[r2SCAN+rVV10] Ta2Ti2P3N (space group No. 139) (remark: doubtful: it includes the strain energy of another functional's geometry): energy of mixing from TaTiN2 and TaTiP2 in the P4/mmm structure = 195.6 meV/atom